Crystal & Symmetry & Case & Theory & E$_{vac}$ − E$_{CBM}$ [eV] \\
\hline
(1110) ordered MgTe$_{0.2}$Se$_{0.8}$ surface & I-4m2 & terminated by Mg$_{5}$TeSe$_{4}$ over Mg$_{5}$TeSe$_{4}$, from the bulk band edges & hybrid DFT (HSE06) & 3.32 \\
(100) SrCuTeF surface & P4/nmm & terminated by SrCuTeF over SrCuTeF, from the bulk band edges & DFT (r2SCAN) & 1.62 \\